DFT results

β-Si₃N₄(0001) surface with 6.0 NH₂ and 6.0 NH groups per nm², C atom (in C3H12HfN3; bonded to 2 H, N and C) of the adsorbed product of the step N-Hf(NH2)(NEtMe)2* + NH3 → N-Hf(NH2)2(NEtMe)* + HNEtMe (earlier: Hf(NEtMe)4 binds at N-H and loses NEtMe as HNEtMe, then NH3 replaces the grafted group's NEtMe with NH2, releasing HNEtMe), adsorbate coverage of 0.67 per nm² by r2SCAN ΔSCF on r2SCAN+rVV10 geometries (remark: not checked against measurements; the product may have lower forms) => C 1s XPS peak shift in binding energy, referenced to C with bonds to 2 H, N and C in Hf(NEtMe)4 vapour -1.35 eV, initial-state part of the C 1s shift (relative to C bonded to 2 H, N and C in gaseous Hf(NEtMe)4) -0.56 eV, final-state (screening) part of the C 1s shift (relative to C bonded to 2 H, N and C in gaseous Hf(NEtMe)4) -0.79 eV
clean amorphous InGaZnO₄ surface, C atom (bonded to H and 2 C; one of 3 alike) of intact adsorbed pyridine, adsorbate coverage of 0.86 per nm² by HSE06 ΔSCF on r2SCAN+rVV10 geometries (remark: not checked against measurements; one small patch, and a learned potential made the glass) => core-level C 1s binding-energy shift (relative to C bonded to H and 2 C in gaseous pyridine, 1.39 and 1.39 Å from its heavy neighbours) 0.82 eV
adsorbate-free Co (0001) facet, C atom (bonded to H and 2 C) of intact adsorbed aniline, adsorbate coverage of 1.19 per nm² by RPBE ΔSCF on r2SCAN+rVV10 geometries (remark: not checked against measurements) => C 1s core-electron binding energy shift (ΔCEBE) relative to C attached to H and 2 C in an isolated aniline molecule (adjacent heavy atoms at 1.39 and 1.39 Å), after adding the adsorbate-free slab's work function -0.45 eV
Ru(0001), with a quarter layer of O in hcp hollows (2×2), C atom (bonded to H and 2 C; one of 4 alike) of intact adsorbed benzotriazole, coverage 0.99 per nm² by PBEsol ΔSCF on r2SCAN+rVV10 geometries (remark: not checked against measurements) => core-level C 1s binding-energy shift (relative to C bonded to H and 2 C in gaseous benzotriazole, 1.38 and 1.40 Å from its heavy neighbours, after adding the adsorbate-free surface's work function) -1.32 eV
amorphous SiO₂ surface with OH at an areal density of 4.1 nm⁻², C atom (in C2H6Al; bonded to 3 H and Al; one of 2 alike) of reacted AlHMe2 (split into C2H6Al (on O) and H (on Si)), adsorbate coverage of 0.69 per nm² by PBEsol ΔSCF on r2SCAN+rVV10 geometries (remark: not checked against measurements; one small patch, and a learned potential made the glass; the surface is metastable, as it has a lower form; other products may be lower) => core-level C 1s binding-energy shift (relative to C bonded to 3 H and Al in gaseous AlHMe2) -0.89 eV
monoclinic HfO₂, substitutional C on the O site complexed with substitutional C on the O site, charge -2, on the O site with 4 Hf at 2.14 to 2.25 Å and the O site with 3 Hf at 2.04 to 2.14 Å, atom: C with 1 C at 1.55 Å and 4 Hf at 2.11 to 2.25 Å, part of the defect by r2SCAN ΔSCF (remark: such values missed their lab check) => C 1s core-level shift with respect to the carbon interstitial in the +4 charge state -10.77 eV, initial-state contribution to the C 1s core-level shift relative to interstitial C in charge state +4 -9.39 eV, final-state relaxation contribution to the C 1s BE shift (reference: C interstitial at charge +4) -1.38 eV
Mo(110) with one threefold-site O atom per two top-layer Mo atoms (2×1 periodicity), C atom (in C6H18HfN3; bonded to 3 H and N; one of 6 alike) of reacted Hf(NMe2)4 (split into C6H18HfN3 (on Mo and O) and C2H6N (on Mo)), adsorbate coverage of 0.89 per nm² by RPBE ΔSCF on r2SCAN+rVV10 geometries (remark: not checked against measurements; other products may be lower) => C 1s XPS chemical shift vs. C bonded to 3 H and N in tetrakis(dimethylamido)hafnium vapor with the work function of the adsorbate-free surface added -0.74 eV
bare TiN (100) substrate, C atom (in CHO2; bonded to H and 2 O) of reacted HCOOH (split into CHO2 (on Ti) and H (on N)), adsorbate coverage of 0.86 per nm² by PBEsol ΔSCF on r2SCAN+rVV10 geometries (remark: not checked against measurements; other products may be lower) => work-function-corrected C 1s binding-energy shift (φ of the adsorbate-free surface added) relative to C coordinated by H and 2 O in the free HCOOH molecule -5.29 eV
ordered Hf₀.₅Zr₀.₅O₂ [Pc, No. 7], substitutional C on the O site complexed with substitutional F on the O site, polar orthorhombic phase, Hf and Zr in alternate (001) planes, charge -1, on the O site with 2 Hf at 2.12 to 2.24 Å and 2 Zr at 2.15 to 2.26 Å and the O site with 2 Zr at 2.03 to 2.16 Å and 1 Hf at 2.13 Å, atom: C with 2 Zr at 2.10 to 2.15 Å, 2 Hf at 2.11 to 2.15 Å, 1 F at 2.59 Å and 2 O at 2.64 to 2.66 Å, part of the defect by HSE06 ΔSCF on r2SCAN geometries (remark: such values missed their lab check) => C 1s core-level shift with respect to C_O in the -2 charge state 0.26 eV
Ir(111) slab with a p(2×2) array of O adatoms in threefold fcc positions (¼ monolayer), C atom (bonded to H and 2 C; one of 4 alike) of intact adsorbed benzotriazole, adsorbate coverage of 0.98 per nm² by RPBE ΔSCF on r2SCAN+rVV10 geometries (remark: not checked against measurements; a charge-transfer final state, so the main line may lie higher) => core-level C 1s binding-energy shift (relative to C bonded to H and 2 C in gaseous benzotriazole, 1.38 and 1.40 Å from its heavy neighbours, after adding the adsorbate-free surface's work function) -0.61 eV
hydroxylated α-Al2O3(0001), with 15.3 bridging OH per nm², C atom (in C3H7Cl2Si; bonded to 2 H and 2 C) of the adsorbed product of the step O-H* + Si(nPr)Cl3 → O-Si(nPr)Cl2* + HCl, coverage 0.73 per nm² by r2SCAN ΔSCF on r2SCAN+rVV10 geometries (remark: not checked against measurements; the product may have lower forms) => core-level C 1s binding-energy shift (relative to C bonded to 2 H and 2 C in gaseous Si(nPr)Cl3) -2.11 eV, initial-state part of the C 1s shift (relative to C bonded to 2 H and 2 C in gaseous Si(nPr)Cl3) -1.26 eV, final-state (screening) part of the C 1s shift (relative to C bonded to 2 H and 2 C in gaseous Si(nPr)Cl3) -0.85 eV
clean Si(100)-p(2×2) with buckled dimers, C atom (bonded to 3 F and C) of intact adsorbed CF3COOH, adsorbate coverage of 0.85 per nm² by PBEsol ΔSCF on r2SCAN+rVV10 geometries (remark: not checked against measurements; at best metastable, as a reacted form is lower; less sure, as electrons probably drifted into a level that the hole pulls down) => C 1s core-electron binding energy shift (ΔCEBE) relative to C bound to 3 F and C in an isolated CF₃COOH molecule -2.39 eV
AlN(0001) with three NH₂ and one NH₃ per four outermost Al atoms, one on each, C atom (in C4HF5; bonded to F and 2 C, and to N of the surface) of reacted hexafluorobutadiene (split into C4HF5 (with H from the slab, on N) and F (with no bond to the surface)), adsorbate coverage of 1.00 per nm² by r2SCAN ΔSCF on r2SCAN+rVV10 geometries (remark: not checked against measurements; the slab has an unscreened polarization field; other products may be lower) => core-level C 1s binding-energy shift (relative to C bonded to 2 C and F in gaseous C4F6) -1.90 eV, initial-state part of the C 1s shift (relative to C bonded to 2 C and F in gaseous C4F6) -0.41 eV, final-state (screening) part of the C 1s shift (relative to C bonded to 2 C and F in gaseous C4F6) -1.49 eV
bare RuAl (110) substrate, C atom (bonded to 2 F, and to 2 Ru of the surface) of intact adsorbed CF2, adsorbate coverage of 1.00 per nm² by PBEsol ΔSCF on r2SCAN+rVV10 geometries (remark: not checked against measurements; at best metastable, as a reacted form is lower) => XPS chemical shift of C 1s vs. C bonded to 2 F in CF₂(g) (adsorbate-free surface work function added) -6.40 eV
SiO₂ on a 4H-SiC(11-20) substrate, C atom (bonded to 1 O at 1.47 Å and 3 Si at 1.88 to 1.93 Å; 0.6 Å into the 4H-SiC from the interface) in a stack by HSE06 ΔSCF (remark: atoms' shifts narrowly missed their lab check; one small model of the interface) => C 1s core-level shift with respect to the mean binding energy in the 4H-SiC interior 1.65 eV